First-principles data

Calculations on LiAsTeO6 (P-31c) with hybrid DFT (HSE06) yield a calculated lowest direct bandgap of 4.91 eV, a calculated band gap with SOC of 4.70 eV and a calculated Eg^dir (with SOC) of 4.91 eV.
With DFT (r2SCAN), we obtain for ScMnLa2S6 (P21/c) a calculated lowest direct bandgap of 0.43 eV.
With hybrid DFT (HSE06), we obtain for In2MgPbBr6 (R3) a calculated lowest direct bandgap of 3.51 eV, a calculated band gap with SOC of 3.06 eV and a calculated Eg^dir (with SOC) of 3.17 eV.
With r2SCAN+rVV10, we obtain for C12H13NO3 (P21) a calculated lowest direct bandgap of 4.05 eV.